Computed values

With r2SCAN+U, we obtain for Cr₂MgSiO₆ (space group #2) a volume of 10.0 Å³/atom.
Calculations on La₃Li₃Sb₄ (space group #220) with r2SCAN yield a volume of 25.5 Å³/atom.